According to r2SCAN+rVV10, the etch step PF3(g) → F (on 1 Al) + PF2 (on 2 Al and 1 O) (PF3 breaking its P-F bond) on bare α-Al2O3(1-102) (1.22 nm² cell) (remark: the saddle covers only a later part of the step) has a F-P distance at the transition state (a bond that the reaction breaks) of 2.25 Å.